Computed values

At the r2SCAN+rVV10 level, the reaction La-O + CH3OH → La-OCH3 + H-O of one molecule with one La-O bond in amorphous La2O3 network (at one 2.37 Å bond picked for a low transition state, with the attacked La bonded to 5 O, and the leaving O to 4 La at angles of 103°, 112° and 139° to the bond, in the product) (remark: a learned potential made the glass; other bonds change too; the molecule falls apart with no barrier; the attacked bond doesn't fully break) shows an atoms-in-molecules (AIM) charge on the La undergoing attack of 2.06 e, a net Bader charge on the departing O of -1.40 e, a net atomic charge of the molecule's O from Bader analysis of -1.25 e and a Bader charge of the transferred hydrogen of 0.61 e.

At the r2SCAN+rVV10 level, the reaction La-O + NH3 → La-NH2 + H-O of one molecule with one La-O bond in amorphous La2Hf2O7 (at one 2.57 Å bond picked as typical, with the attacked La bonded to 6 O, and the leaving O to 4 La at angles of 97°, 98° and 146° to the bond, at the transition state) (remark: a learned potential made the glass; other bonds change too; the attacked bond doesn't fully break; a higher saddle may lie on the way) shows an atoms-in-molecules (AIM) charge on the La undergoing attack of 2.13 e, a net Bader charge on the departing O of -1.28 e, a net atomic charge of the molecule's N from Bader analysis of -1.39 e and a Bader charge of the transferred hydrogen of 0.52 e.

At the r2SCAN+rVV10 level, the reaction La-O + H2 → La-H + H-O of one molecule with one La-O bond in amorphous La2Si2O7 network (transition state at a representative La–O bond (2.53 Å), attacked La environment 8 O, leaving O environment 4 La at 93°, 103° and 111° to the bond) (remark: a learned potential made the glass; other bonds change too) shows an atoms-in-molecules (AIM) charge on the La undergoing attack of 2.18 e, a net Bader charge on the departing O of -1.34 e, a Bader charge of the molecule-derived attacking H of -0.60 e and a Bader charge of the transferred hydrogen of 0.60 e.